Simulation summary

Compound  Space group  Method  Calculated energy gap [eV]
orthorhombic GeSe2Sr  #26  HSE06  1.17